Compound	Space group	System	Functional	Remark	Result
4H-SiC	P63mc	Be on Si's site next to F on C's site	HSE	shallow levels aren't counted	q_max (most positive stable charge) 1 e; minimum stable defect charge q -1 e
monoclinic zirconium dioxide	P2_1/c, No. 14	complex of Nb incorporated on the Zr sublattice and a missing Zr atom	HSE	the host may rearrange around Nb_Zr–v_Zr(+1); shallow levels aren't counted	q_max (most positive stable charge) 1 e
rutile germania	-	germanium–oxygen divacancy	HSE	v_Ge–v_O(+2) can rearrange into a lower defect; the host may rearrange around v_Ge–v_O(+2); a lower state of v_Ge–v_O(+2) may be missing; v_Ge–v_O can rearrange into a lower defect; shallow levels aren't counted	q_max (most positive stable charge) 2 e
rutile tin dioxide	P4_2/mnm, No. 136	complex of N incorporated on the O sublattice and Zn incorporated on the Sn sublattice	HSE	N_O–Zn_Sn(+5) may not be converged; shallow levels aren't counted	q_max (most positive stable charge) 5 e